Relaxed structures from a DFT study of these cases:
- H2 adsorbed on amorphous TiO2 with 4.1 OH per nm², carrying the product of O-H* + MoOCl4 → O-MoOCl3* + HCl
- the reaction MoOCl3* + H2 → MoHOCl2* + HCl on amorphous TiO2 with 4.1 OH per nm², carrying the product of O-H* + MoOCl4 → O-MoOCl3* + HCl
- the reaction MoOCl3* + H2 → MoHCl3(OH)* on amorphous TiO2 with 4.1 OH per nm², carrying the product of O-H* + MoOCl4 → O-MoOCl3* + HCl

They can include metastable forms and reference structures, such as a clean host or a free molecule. Learned potentials proposed many of the starting structures, and made any amorphous part.

A slab (Cl3H7MoO76Ti36), relaxed in r2SCAN+rVV10 with the first 47 atoms held:
123
Lattice="13 0 0 -6.5 11.2583 0 0 0 30" pbc="T T F"
O 7.145 3.862 6
O -3.152 5.491 6.403
O 4.19 3.112 6.476
O 3.922 0.177 6.751
Ti 8.773 4.061 6.781
O -2.293 8.465 6.923
O 9.6 2.466 7.042
Ti 5.65 3.967 7.07
Ti -2.344 6.75 7.476
Ti 3.905 1.723 7.724
O 5.365 5.664 7.66
Ti -2.189 10.043 7.885
O -0.652 6.258 7.987
Ti 9.406 1.253 8.396
O 8.118 4.448 8.43
O 4.618 8.38 8.356
O 4.009 11.092 8.418
O 5.609 2.754 8.466
O 7.615 0.843 8.588
O 2.293 1.978 8.579
O -0.467 9.516 8.633
O -3.709 9.711 8.83
Ti 5.281 6.845 9.042
O 4.681 0.531 9.054
O -3.212 6.684 9.059
O 7.301 7.459 9.077
O 1.489 4.777 9.332
O 6.505 10.214 9.358
Ti 4.756 9.804 9.48
Ti 6.247 1.338 9.596
Ti 8.244 5.801 9.605
Ti 0.102 5.889 9.558
Ti -5.104 9.102 9.731
O 9.808 2.031 9.946
O 3.756 6.204 9.909
Ti 1.299 1.832 10.098
Ti 0.307 9.35 10.187
O 2.165 9.78 10.227
O -0.526 1.768 10.281
O 6.402 5.481 10.282
O 0.693 7.411 10.531
Ti 2.87 4.807 10.566
O -1.097 5.112 10.661
O 4.293 3.589 10.766
O 5.373 8.192 10.752
O -0.17 11.157 10.923
O 1.778 0.325 10.963
O 6.779 2.564 11.076
Ti 10.99 1.43 11.201
O 8.892 5.032 11.153
O 1.809 3.082 11.343
O -1.39 8.989 11.261
O 4.378 10.728 11.279
Ti 5.808 4.257 11.442
O -4.392 8.779 11.431
Ti -2.461 4.952 11.829
Ti 2.66 10.147 11.959
O 10.697 3.061 12.142
O 1.963 5.53 12.094
O 8.756 0.727 12.161
Ti 1.522 7.302 12.281
Ti -2.834 8.581 12.323
O 4.691 5.588 12.36
Ti 5.078 7.506 12.365
O 3.119 8.14 12.353
O 0.919 9.344 12.408
O -2.462 6.769 12.508
Ti -0.741 10.419 12.617
Ti 2.149 0.072 12.732
Ti 7.446 1.855 12.697
O -2.682 10.604 12.76
O 6.798 7.009 12.977
O 11.909 1.196 13.092
Ti 1.868 3.376 13.214
O 6.33 3.879 13.313
O 6.261 0.73 13.476
O 5.437 9.001 13.459
O 2.138 1.63 13.594
O -5.591 10.347 13.618
O -2.238 4.761 13.779
Ti -1.451 3.018 13.874
O 0.26 3.715 13.935
O 0.505 6.84 13.867
O -1.155 9.062 13.936
Ti 5.375 10.816 13.938
H 0.308 5.895 13.994
O -3.795 8.195 14.043
Ti 7.31 8.386 14.008
O 8.378 2.611 14.138
O 3.47 10.546 14.067
O 3.247 4.021 14.208
Ti 4.772 4.947 14.186
Ti -2.977 6.443 14.404
O 4.379 6.69 14.639
O 8.476 5.637 14.987
H 7.081 0.408 15.059
Ti 7.478 4.161 15.062
Ti -0.316 8.141 15.21
O 1.334 9.011 15.19
O 10.798 2.456 15.376
O -1.71 6.892 15.529
O 7.842 0.405 15.666
O 5.856 4.656 15.679
O 6.72 8.136 15.69
Ti 2.669 10.083 15.704
O 5.8 11.141 15.669
Ti 9.076 1.908 15.818
Ti 5.012 7.555 16.13
H 6.281 10.468 16.173
O 3.956 8.977 16.387
O 8.188 3.25 16.546
O 9.889 0.422 16.81
H 10.863 0.411 16.782
O -0.854 9.194 16.854
Cl 0.755 6.92 17.316
H 5.345 5.658 17.574
O 4.996 6.559 17.621
O 1.699 9.733 17.857
Mo 0.174 9.148 18.279
H 5.633 9.831 18.412
H 6.343 10.016 18.538
Cl -0.744 10.942 19.317
Cl 0.093 7.946 20.218

A slab (Cl3H7MoO76Ti36), relaxed in r2SCAN+rVV10 with the first 47 atoms held:
123
Lattice="13 0 0 -6.5 11.2583 0 0 0 30" pbc="T T F"
O 7.145 3.862 6
O -3.152 5.491 6.403
O 4.19 3.112 6.476
O 3.922 0.177 6.751
Ti 8.773 4.061 6.781
O -2.293 8.465 6.923
O 9.6 2.466 7.042
Ti 5.65 3.967 7.07
Ti -2.344 6.75 7.476
Ti 3.905 1.723 7.724
O 5.365 5.664 7.66
Ti -2.189 10.043 7.885
O -0.652 6.258 7.987
Ti 9.406 1.253 8.396
O 8.118 4.448 8.43
O 4.618 8.38 8.356
O 4.009 11.092 8.418
O 5.609 2.754 8.466
O 7.615 0.843 8.588
O 2.293 1.978 8.579
O -0.467 9.516 8.633
O -3.709 9.711 8.83
Ti 5.281 6.845 9.042
O 4.681 0.531 9.054
O -3.212 6.684 9.059
O 7.301 7.459 9.077
O 1.489 4.777 9.332
O 6.505 10.214 9.358
Ti 4.756 9.804 9.48
Ti 6.247 1.338 9.596
Ti 8.244 5.801 9.605
Ti 0.102 5.889 9.558
Ti -5.104 9.102 9.731
O 9.808 2.031 9.946
O 3.756 6.204 9.909
Ti 1.299 1.832 10.098
Ti 0.307 9.35 10.187
O 2.165 9.78 10.227
O -0.526 1.768 10.281
O 6.402 5.481 10.282
O 0.693 7.411 10.531
Ti 2.87 4.807 10.566
O -1.097 5.112 10.661
O 4.293 3.589 10.766
O 5.373 8.192 10.752
O -0.17 11.157 10.923
O 1.778 0.325 10.963
O 6.778 2.563 11.078
Ti 10.99 1.431 11.2
O 8.891 5.032 11.153
O 1.809 3.082 11.343
O -1.39 8.99 11.261
O 4.378 10.728 11.279
Ti 5.809 4.256 11.442
O -4.391 8.781 11.431
Ti -2.462 4.952 11.829
Ti 2.66 10.147 11.958
O 10.699 3.061 12.14
O 1.964 5.531 12.093
O 8.757 0.728 12.162
Ti 1.523 7.303 12.28
Ti -2.834 8.582 12.326
O 4.692 5.588 12.359
Ti 5.076 7.506 12.366
O 3.12 8.142 12.353
O 0.919 9.344 12.408
O -2.463 6.769 12.507
Ti -0.742 10.419 12.618
Ti 2.148 0.07 12.732
Ti 7.447 1.855 12.699
O -2.681 10.607 12.761
O 6.796 7.008 12.981
O 11.91 1.196 13.092
Ti 1.867 3.375 13.214
O 6.331 3.88 13.313
O 6.263 0.73 13.477
O 5.436 9.001 13.457
O 2.133 1.628 13.594
O -5.592 10.345 13.62
O -2.245 4.758 13.778
Ti -1.451 3.019 13.873
O 0.259 3.719 13.935
O 0.507 6.843 13.864
O -1.162 9.06 13.935
Ti 5.376 10.815 13.936
H 0.319 5.896 13.999
O -3.797 8.196 14.043
Ti 7.307 8.383 14.012
O 8.379 2.61 14.142
O 3.472 10.547 14.068
O 3.248 4.017 14.206
Ti 4.772 4.946 14.186
Ti -2.978 6.442 14.403
O 4.376 6.689 14.638
O 8.471 5.643 14.988
H 7.078 0.414 15.076
Ti 7.478 4.165 15.062
Ti -0.316 8.14 15.21
O 1.322 9.03 15.19
O 10.801 2.458 15.377
O -1.709 6.883 15.526
O 7.842 0.413 15.678
O 5.854 4.655 15.679
O 6.71 8.142 15.695
Ti 2.667 10.091 15.703
O 5.806 11.132 15.671
Ti 9.078 1.914 15.824
Ti 5.001 7.556 16.132
H 6.325 10.461 16.138
O 3.944 8.976 16.389
O 8.192 3.261 16.547
O 9.901 0.42 16.8
H 10.875 0.399 16.761
O -0.835 9.123 16.887
Cl 0.817 6.872 17.253
H 5.331 5.656 17.568
O 4.981 6.555 17.62
O 1.692 9.729 17.878
Mo 0.21 9.047 18.304
H 8.597 1.194 19.098
H 8.117 1.751 19.207
Cl -0.815 10.716 19.439
Cl 0.303 7.78 20.204

A slab (Cl2H6MoO76Ti36), relaxed in r2SCAN+rVV10 with the first 47 atoms held:
121
Lattice="13 0 0 -6.5 11.2583 0 0 0 30" pbc="T T F"
O 7.145 3.862 6
O -3.152 5.491 6.403
O 4.19 3.112 6.476
O 3.922 0.177 6.751
Ti 8.773 4.061 6.781
O -2.293 8.465 6.923
O 9.6 2.466 7.042
Ti 5.65 3.967 7.07
Ti -2.344 6.75 7.476
Ti 3.905 1.723 7.724
O 5.365 5.664 7.66
Ti -2.189 10.043 7.885
O -0.652 6.258 7.987
Ti 9.406 1.253 8.396
O 8.118 4.448 8.43
O 4.618 8.38 8.356
O 4.009 11.092 8.418
O 5.609 2.754 8.466
O 7.615 0.843 8.588
O 2.293 1.978 8.579
O -0.467 9.516 8.633
O -3.709 9.711 8.83
Ti 5.281 6.845 9.042
O 4.681 0.531 9.054
O -3.212 6.684 9.059
O 7.301 7.459 9.077
O 1.489 4.777 9.332
O 6.505 10.214 9.358
Ti 4.756 9.804 9.48
Ti 6.247 1.338 9.596
Ti 8.244 5.801 9.605
Ti 0.102 5.889 9.558
Ti -5.104 9.102 9.731
O 9.808 2.031 9.946
O 3.756 6.204 9.909
Ti 1.299 1.832 10.098
Ti 0.307 9.35 10.187
O 2.165 9.78 10.227
O -0.526 1.768 10.281
O 6.402 5.481 10.282
O 0.693 7.411 10.531
Ti 2.87 4.807 10.566
O -1.097 5.112 10.661
O 4.293 3.589 10.766
O 5.373 8.192 10.752
O -0.17 11.157 10.923
O 1.778 0.325 10.963
O 6.783 2.567 11.068
Ti 10.991 1.423 11.2
O 8.897 5.037 11.154
O 1.809 3.082 11.344
O -1.39 8.985 11.259
O 4.376 10.722 11.278
Ti 5.808 4.259 11.444
O -4.39 8.762 11.432
Ti -2.456 4.948 11.833
Ti 2.658 10.134 11.968
O 10.701 3.056 12.141
O 1.966 5.529 12.096
O 8.759 0.719 12.168
Ti 1.519 7.299 12.283
Ti -2.832 8.575 12.323
O 4.695 5.59 12.364
Ti 5.084 7.507 12.368
O 3.122 8.14 12.36
O 0.916 9.358 12.423
O -2.45 6.764 12.521
Ti -0.758 10.451 12.594
Ti 2.14 0.078 12.736
Ti 7.455 1.859 12.686
O -2.691 10.613 12.732
O 6.807 7.003 12.98
O 11.897 1.177 13.091
Ti 1.878 3.38 13.218
O 6.339 3.883 13.311
O 6.245 0.752 13.46
O 5.452 8.994 13.462
O 2.15 1.636 13.598
O -5.578 10.34 13.631
O -2.211 4.756 13.78
O 0.464 6.865 13.828
Ti -1.445 2.995 13.87
O 0.266 3.69 13.939
H 0.222 5.929 13.934
O -1.184 9.117 13.929
Ti 7.331 8.38 14.006
Ti 5.344 10.799 13.955
O 8.391 2.612 14.117
O -3.77 8.176 14.057
O 3.466 10.503 14.096
O 3.258 4.027 14.212
Ti 4.787 4.948 14.191
Ti -2.931 6.43 14.425
O 4.396 6.69 14.654
H 7.081 0.389 14.993
O 8.532 5.615 15.006
Ti 7.501 4.151 15.062
Ti -0.371 8.215 15.197
O 1.395 8.814 15.302
O 10.792 2.435 15.366
O -1.618 6.85 15.546
O 7.851 0.351 15.587
O 5.885 4.665 15.676
O 6.754 8.119 15.691
O 5.808 11.145 15.676
Ti 9.073 1.862 15.792
Ti 2.657 10.004 15.763
Ti 5.05 7.545 16.143
H 6.371 10.514 16.147
O 4.008 8.976 16.421
O 8.181 3.201 16.529
O 9.883 0.399 16.797
H 10.858 0.381 16.769
O -0.814 9.224 16.767
H 5.37 5.641 17.589
O 5.013 6.539 17.627
O 1.603 9.841 17.765
Cl 5.395 0.758 17.934
Mo -0.033 10.012 18.194
H -0.538 8.572 18.892
Cl 0.129 10.325 20.469

A slab (Cl3H7MoO76Ti36), relaxed in r2SCAN+rVV10 with the first 47 atoms held:
123
Lattice="13 0 0 -6.5 11.2583 0 0 0 30" pbc="T T F"
O 7.145 3.862 6
O -3.152 5.491 6.403
O 4.19 3.112 6.476
O 3.922 0.177 6.751
Ti 8.773 4.061 6.781
O -2.293 8.465 6.923
O 9.6 2.466 7.042
Ti 5.65 3.967 7.07
Ti -2.344 6.75 7.476
Ti 3.905 1.723 7.724
O 5.365 5.664 7.66
Ti -2.189 10.043 7.885
O -0.652 6.258 7.987
Ti 9.406 1.253 8.396
O 8.118 4.448 8.43
O 4.618 8.38 8.356
O 4.009 11.092 8.418
O 5.609 2.754 8.466
O 7.615 0.843 8.588
O 2.293 1.978 8.579
O -0.467 9.516 8.633
O -3.709 9.711 8.83
Ti 5.281 6.845 9.042
O 4.681 0.531 9.054
O -3.212 6.684 9.059
O 7.301 7.459 9.077
O 1.489 4.777 9.332
O 6.505 10.214 9.358
Ti 4.756 9.804 9.48
Ti 6.247 1.338 9.596
Ti 8.244 5.801 9.605
Ti 0.102 5.889 9.558
Ti -5.104 9.102 9.731
O 9.808 2.031 9.946
O 3.756 6.204 9.909
Ti 1.299 1.832 10.098
Ti 0.307 9.35 10.187
O 2.165 9.78 10.227
O -0.526 1.768 10.281
O 6.402 5.481 10.282
O 0.693 7.411 10.531
Ti 2.87 4.807 10.566
O -1.097 5.112 10.661
O 4.293 3.589 10.766
O 5.373 8.192 10.752
O -0.17 11.157 10.923
O 1.778 0.325 10.963
O 6.778 2.563 11.078
Ti 10.99 1.431 11.201
O 8.891 5.032 11.153
O 1.809 3.082 11.343
O -1.389 8.99 11.261
O 4.378 10.728 11.278
Ti 5.808 4.256 11.443
O -4.391 8.781 11.431
Ti -2.461 4.952 11.829
Ti 2.66 10.147 11.958
O 10.698 3.061 12.14
O 1.964 5.531 12.094
O 8.758 0.727 12.162
Ti 1.523 7.303 12.28
Ti -2.833 8.582 12.325
O 4.691 5.588 12.359
Ti 5.077 7.506 12.366
O 3.121 8.142 12.353
O 0.92 9.344 12.408
O -2.463 6.769 12.507
Ti -0.741 10.419 12.619
Ti 2.149 0.071 12.732
Ti 7.448 1.855 12.699
O -2.681 10.608 12.76
O 6.796 7.008 12.981
O 11.91 1.196 13.092
Ti 1.868 3.375 13.215
O 6.33 3.881 13.314
O 6.264 0.729 13.478
O 5.438 9.003 13.456
O 2.136 1.629 13.594
O -5.59 10.346 13.621
O -2.244 4.758 13.778
Ti -1.451 3.019 13.873
O 0.26 3.717 13.935
O 0.507 6.844 13.863
O -1.162 9.06 13.935
Ti 5.376 10.816 13.937
H 0.321 5.897 14
O -3.797 8.196 14.043
Ti 7.308 8.384 14.012
O 8.378 2.611 14.142
O 3.472 10.547 14.068
O 3.247 4.019 14.206
Ti 4.772 4.947 14.186
Ti -2.978 6.442 14.403
O 4.377 6.691 14.636
O 8.471 5.643 14.988
H 7.077 0.415 15.077
Ti 7.477 4.165 15.062
Ti -0.316 8.14 15.21
O 1.32 9.033 15.19
O 10.801 2.458 15.376
O -1.71 6.884 15.526
O 7.842 0.415 15.678
O 5.853 4.657 15.679
O 6.711 8.143 15.694
Ti 2.667 10.091 15.703
O 5.806 11.134 15.672
Ti 9.078 1.915 15.824
Ti 5.001 7.557 16.131
H 6.327 10.465 16.14
O 3.944 8.976 16.388
O 8.192 3.262 16.547
O 9.9 0.42 16.8
H 10.874 0.4 16.762
O -0.834 9.12 16.89
Cl 0.82 6.869 17.246
H 5.33 5.655 17.567
O 4.98 6.555 17.619
O 1.695 9.726 17.88
Mo 0.213 9.042 18.305
H 8.603 1.167 19.085
H 8.146 1.737 19.222
Cl -0.811 10.707 19.446
Cl 0.307 7.768 20.201

A slab (Cl3H7MoO76Ti36), relaxed in r2SCAN+rVV10 with the first 47 atoms held:
123
Lattice="13 0 0 -6.5 11.2583 0 0 0 30" pbc="T T F"
O 7.145 3.862 6
O -3.152 5.491 6.403
O 4.19 3.112 6.476
O 3.922 0.177 6.751
Ti 8.773 4.061 6.781
O -2.293 8.465 6.923
O 9.6 2.466 7.042
Ti 5.65 3.967 7.07
Ti -2.344 6.75 7.476
Ti 3.905 1.723 7.724
O 5.365 5.664 7.66
Ti -2.189 10.043 7.885
O -0.652 6.258 7.987
Ti 9.406 1.253 8.396
O 8.118 4.448 8.43
O 4.618 8.38 8.356
O 4.009 11.092 8.418
O 5.609 2.754 8.466
O 7.615 0.843 8.588
O 2.293 1.978 8.579
O -0.467 9.516 8.633
O -3.709 9.711 8.83
Ti 5.281 6.845 9.042
O 4.681 0.531 9.054
O -3.212 6.684 9.059
O 7.301 7.459 9.077
O 1.489 4.777 9.332
O 6.505 10.214 9.358
Ti 4.756 9.804 9.48
Ti 6.247 1.338 9.596
Ti 8.244 5.801 9.605
Ti 0.102 5.889 9.558
Ti -5.104 9.102 9.731
O 9.808 2.031 9.946
O 3.756 6.204 9.909
Ti 1.299 1.832 10.098
Ti 0.307 9.35 10.187
O 2.165 9.78 10.227
O -0.526 1.768 10.281
O 6.402 5.481 10.282
O 0.693 7.411 10.531
Ti 2.87 4.807 10.566
O -1.097 5.112 10.661
O 4.293 3.589 10.766
O 5.373 8.192 10.752
O -0.17 11.157 10.923
O 1.778 0.325 10.963
O 6.778 2.564 11.078
Ti 10.99 1.43 11.201
O 8.891 5.032 11.153
O 1.809 3.082 11.343
O -1.39 8.989 11.26
O 4.378 10.727 11.278
Ti 5.808 4.257 11.443
O -4.392 8.781 11.431
Ti -2.461 4.951 11.829
Ti 2.661 10.145 11.958
O 10.698 3.06 12.141
O 1.964 5.531 12.093
O 8.758 0.726 12.161
Ti 1.522 7.303 12.28
Ti -2.834 8.581 12.324
O 4.69 5.589 12.359
Ti 5.078 7.507 12.366
O 3.12 8.142 12.353
O 0.919 9.344 12.407
O -2.463 6.769 12.507
Ti -0.742 10.419 12.618
Ti 2.149 0.07 12.732
Ti 7.447 1.853 12.696
O -2.681 10.605 12.76
O 6.797 7.009 12.978
O 11.91 1.195 13.091
Ti 1.868 3.374 13.215
O 6.327 3.883 13.315
O 6.262 0.729 13.476
O 5.438 9.002 13.458
O 2.138 1.628 13.595
O -5.59 10.346 13.622
O -2.24 4.759 13.778
Ti -1.451 3.018 13.873
O 0.26 3.715 13.935
O 0.504 6.84 13.863
O -1.159 9.061 13.936
Ti 5.376 10.816 13.94
H 0.314 5.894 13.996
O -3.796 8.195 14.043
Ti 7.309 8.384 14.011
O 8.376 2.611 14.138
O 3.472 10.549 14.068
O 3.246 4.02 14.207
Ti 4.771 4.947 14.186
Ti -2.977 6.441 14.404
O 4.378 6.69 14.638
O 8.474 5.638 14.988
H 7.077 0.409 15.067
Ti 7.476 4.163 15.063
Ti -0.315 8.139 15.209
O 1.327 9.022 15.187
O 10.798 2.457 15.375
O -1.711 6.888 15.528
O 7.84 0.408 15.671
O 5.854 4.658 15.68
O 6.717 8.131 15.691
Ti 2.668 10.087 15.703
O 5.802 11.144 15.672
Ti 9.075 1.91 15.817
Ti 5.007 7.554 16.131
H 6.297 10.48 16.173
O 3.953 8.977 16.382
O 8.188 3.253 16.546
O 9.891 0.423 16.808
H 10.865 0.412 16.772
O -0.837 9.15 16.879
Cl 0.796 6.884 17.271
H 5.328 5.656 17.577
O 4.978 6.557 17.622
O 1.713 9.714 17.859
Mo 0.209 9.084 18.292
H 5.672 9.872 18.388
H 6.396 9.864 18.56
Cl -0.742 10.825 19.388
Cl 0.217 7.841 20.207

A slab (Cl3H5MoO76Ti36), relaxed in r2SCAN+rVV10 with the first 47 atoms held:
121
Lattice="13 0 0 -6.5 11.2583 0 0 0 30" pbc="T T F"
O 7.145 3.862 6
O -3.152 5.491 6.403
O 4.19 3.112 6.476
O 3.922 0.177 6.751
Ti 8.773 4.061 6.781
O -2.293 8.465 6.923
O 9.6 2.466 7.042
Ti 5.65 3.967 7.07
Ti -2.344 6.75 7.476
Ti 3.905 1.723 7.724
O 5.365 5.664 7.66
Ti -2.189 10.043 7.885
O -0.652 6.258 7.987
Ti 9.406 1.253 8.396
O 8.118 4.448 8.43
O 4.618 8.38 8.356
O 4.009 11.092 8.418
O 5.609 2.754 8.466
O 7.615 0.843 8.588
O 2.293 1.978 8.579
O -0.467 9.516 8.633
O -3.709 9.711 8.83
Ti 5.281 6.845 9.042
O 4.681 0.531 9.054
O -3.212 6.684 9.059
O 7.301 7.459 9.077
O 1.489 4.777 9.332
O 6.505 10.214 9.358
Ti 4.756 9.804 9.48
Ti 6.247 1.338 9.596
Ti 8.244 5.801 9.605
Ti 0.102 5.889 9.558
Ti -5.104 9.102 9.731
O 9.808 2.031 9.946
O 3.756 6.204 9.909
Ti 1.299 1.832 10.098
Ti 0.307 9.35 10.187
O 2.165 9.78 10.227
O -0.526 1.768 10.281
O 6.402 5.481 10.282
O 0.693 7.411 10.531
Ti 2.87 4.807 10.566
O -1.097 5.112 10.661
O 4.293 3.589 10.766
O 5.373 8.192 10.752
O -0.17 11.157 10.923
O 1.778 0.325 10.963
O 6.778 2.564 11.077
Ti 10.99 1.43 11.201
O 8.891 5.033 11.153
O 1.809 3.082 11.343
O -1.39 8.989 11.262
O 4.378 10.728 11.278
Ti 5.808 4.257 11.443
O -4.392 8.779 11.431
Ti -2.461 4.952 11.83
Ti 2.66 10.147 11.958
O 10.698 3.06 12.141
O 1.964 5.531 12.094
O 8.757 0.727 12.161
Ti 1.523 7.303 12.28
Ti -2.835 8.581 12.324
O 4.692 5.589 12.359
Ti 5.078 7.507 12.366
O 3.121 8.142 12.354
O 0.92 9.344 12.408
O -2.462 6.769 12.508
Ti -0.742 10.418 12.619
Ti 2.149 0.072 12.732
Ti 7.446 1.854 12.697
O -2.682 10.605 12.76
O 6.797 7.009 12.981
O 11.91 1.195 13.091
Ti 1.869 3.376 13.215
O 6.329 3.88 13.314
O 6.261 0.73 13.476
O 5.439 9.003 13.457
O 2.139 1.63 13.594
O -5.589 10.347 13.622
O -2.24 4.759 13.779
Ti -1.45 3.018 13.873
O 0.261 3.716 13.936
O 0.504 6.841 13.863
O -1.157 9.062 13.938
Ti 5.375 10.817 13.94
H 0.315 5.895 13.996
O -3.795 8.195 14.043
Ti 7.309 8.385 14.011
O 8.378 2.611 14.137
O 3.473 10.549 14.069
O 3.246 4.021 14.208
Ti 4.772 4.948 14.186
Ti -2.977 6.442 14.404
O 4.378 6.691 14.636
O 8.475 5.638 14.988
H 7.078 0.409 15.066
Ti 7.477 4.163 15.063
Ti -0.313 8.138 15.211
O 1.33 9.02 15.188
O 10.8 2.455 15.375
O -1.709 6.888 15.528
O 7.841 0.408 15.67
O 5.855 4.66 15.679
O 6.716 8.139 15.694
Ti 2.669 10.086 15.705
O 5.805 11.138 15.673
Ti 9.077 1.909 15.817
Ti 5.007 7.554 16.131
H 6.323 10.468 16.143
O 3.957 8.979 16.383
O 8.189 3.252 16.545
O 9.889 0.423 16.808
H 10.863 0.406 16.784
O -0.835 9.147 16.881
Cl 0.799 6.88 17.268
H 5.328 5.658 17.582
O 4.98 6.559 17.623
O 1.715 9.712 17.858
Mo 0.213 9.08 18.293
Cl -0.737 10.817 19.395
Cl 0.228 7.833 20.205
